DFT results

Calculations on In4Ga2P3Sb3 (P1, triclinic) with DFT (LDA) yield a density of states within about 0.4 eV of the Fermi level of 0.082 states/eV per atom.
Calculations on a neutral Zn vacancy in Pt9Zn2Sn (P4/mmm) (24-atom cell) with DFT-r2SCAN yield a density of states within about 0.4 eV of the Fermi level of 0.712 states/eV per atom.
Calculations on the Au_{i}^0 defect in MgAu6In (P-6m2, hexagonal) (supercell of 24 atoms) with DFT-HSE06 yield a density of states within about 0.4 eV of the Fermi level of 0.242 states/eV per atom.
Calculations on Mg3FeAl9Si5 (P-62m) with DFT-PBEsol yield a density of states within about 0.4 eV of the Fermi level of 0.251 states/eV per atom.
Calculations on NiCu7Zn4 (P-1, triclinic) with DFT-HSE06 yield a density of states within about 0.4 eV of the Fermi level of 0.244 states/eV per atom.
With DFT (LDA), we obtain for V6WMo (P4/mmm, tetragonal) a density of states within about 0.4 eV of the Fermi level of 1.392 states/eV per atom.
Calculations on the Ru_{W}^0 defect in Ta3NbW2Ru2 (Pmm2, orthorhombic) (supercell of 32 atoms) with DFT-HSE06 (remark: doubtful: the average over energy may be far from the value at the Fermi level itself, and can even change the other way) yield a density of states within about 0.4 eV of the Fermi level of 0.321 states/eV per atom.
With HSEsol, we obtain for Pd4Al7Co (Fd-3m, cubic) (distant pair) a density of states within about 0.4 eV of the Fermi level of 0.290 states/eV per atom, a spin polarisation near the Fermi level of 5.18 %, a net spin moment of the cell of 4.043 μB and a largest spin moment on one atom of 2.102 μB.
Calculations on the V_{Ta}^0 defect (site 2 of 2) in Ta5NbRh2 (P-4m2, tetragonal) (supercell of 32 atoms) with DFT-HSE06 yield a density of states within about 0.4 eV of the Fermi level of 0.526 states/eV per atom.
With MGGAC, we obtain for V substituting for Ti in TiCoPtAl (I-4m2) (1 in 8) a density of states within about 0.4 eV of the Fermi level of 0.523 states/eV per atom, a spin polarisation near the Fermi level of 18.89 %, a net spin moment of the cell of 5.081 μB and a largest spin moment on one atom of 1.059 μB.
Calculations on Al8Ge (I4/mmm) with PBEsol+D3(BJ) (remark: doubtful) yield a density of states within about 0.4 eV of the Fermi level of 0.445 states/eV per atom.
With WC, we obtain for the Pd_{Cu}^0 defect in PdCuAsO (P4/nmm, tetragonal) (supercell of 32 atoms) a density of states within about 0.4 eV of the Fermi level of 0.557 states/eV per atom.
Calculations on a neutral In-on-As antisite in Ta4InC2As (P-6m2) (32-atom cell) with DFT-PBEsol yield a density of states within about 0.4 eV of the Fermi level of 0.361 states/eV per atom.
With DFT-HSE06, we obtain for Rh substituting for V in D022 VAl3 (I4/mmm) (1 in 9) a density of states within about 0.4 eV of the Fermi level of 0.146 states/eV per atom.
Calculations on Ti3Ta2Al2C3 (R-3m, rhombohedral) with r2SCAN+SOC yield a density of states within about 0.4 eV of the Fermi level of 0.291 states/eV per atom.
Calculations on the V_{Sr}^0 defect (next to 5 Ga and 3 Ir) in Sr2IrGa2 (C2/m, monoclinic) (supercell of 30 atoms) with rev-vdW-DF2 yield a density of states within about 0.4 eV of the Fermi level of 0.678 states/eV per atom.
Calculations on a neutral Ba interstitial in BaPtGa (P213) (24-atom cell) with DFT-PBEsol yield a density of states within about 0.4 eV of the Fermi level of 0.517 states/eV per atom.
Calculations on the Nb_{U} defect in UReB4 (Cmmm, orthorhombic) (substituted fraction x = 1/4) with DFT (LDA) yield a density of states within about 0.4 eV of the Fermi level of 0.651 states/eV per atom.
Calculations on the Ta_{Ni} defect in γ-nickel (substituted fraction x = 1/27) with DFT (LDA) yield a density of states within about 0.4 eV of the Fermi level of 1.560 states/eV per atom, a spin polarisation near the Fermi level of -42.42 %, a net spin moment of the cell of 11.16 μB and a largest spin moment on one atom of 0.523 μB.
With optPBE-vdW, we obtain for the K_{i}^0 defect in tungsten diarsenide (C2/m, monoclinic) (supercell of 36 atoms) a density of states within about 0.4 eV of the Fermi level of 0.426 states/eV per atom.
Calculations on Ba4ZnIn2 (I4/mmm, tetragonal) with HSE12s yield a density of states within about 0.4 eV of the Fermi level of 0.848 states/eV per atom.
With DFT-r2SCAN, we obtain for a neutral O interstitial in Hf6GeAs2 (P31m) (27-atom cell) a density of states within about 0.4 eV of the Fermi level of 0.406 states/eV per atom.
Calculations on YPtAg2 (I4/mmm, tetragonal) with WC yield a density of states within about 0.4 eV of the Fermi level of 0.299 states/eV per atom.
With DFT (LDA), we obtain for La2Rh3Zn (R-3m, rhombohedral) a density of states within about 0.4 eV of the Fermi level of 0.475 states/eV per atom.
With rVV10, we obtain for the H_{i}^0 defect in NbWMo2Se8 (Cm, monoclinic) (supercell of 24 atoms) a density of states within about 0.4 eV of the Fermi level of 0.372 states/eV per atom.
Calculations on pyrite iridium disulfide with TASK yield a density of states within about 0.4 eV of the Fermi level of 0.635 states/eV per atom.
With DFT-HSE06, we obtain for Sr2Au3Sn4Ge (P-4m2, tetragonal) a density of states within about 0.4 eV of the Fermi level of 0.287 states/eV per atom.
Calculations on a neutral W vacancy (next to 8 W) in TiW7 (Im-3m) (32-atom cell) with optB88-vdW yield a density of states within about 0.4 eV of the Fermi level of 0.607 states/eV per atom.
Calculations on the Ni_{Ge}^0 defect in Ni3Ge (P6_3/mmc, hexagonal) (supercell of 24 atoms) with DFT-HSE06 yield a density of states within about 0.4 eV of the Fermi level of 0.344 states/eV per atom, a spin polarisation near the Fermi level of -22.25 % and a largest spin moment on one atom of 1.007 μB.
Calculations on the Te_{Ca}^0 defect in CaY2Te3 (P-3m1, trigonal) (supercell of 24 atoms) with DFT-PBEsol yield a density of states within about 0.4 eV of the Fermi level of 0.424 states/eV per atom.
With DFT-r2SCAN, we obtain for Pt substituting for Ru in TaRuCu (I4mm) (1 in 9) a density of states within about 0.4 eV of the Fermi level of 0.575 states/eV per atom.
With DFT-HSE06, we obtain for Zr6SnBi2 (P31m) a density of states within about 0.4 eV of the Fermi level of 0.433 states/eV per atom.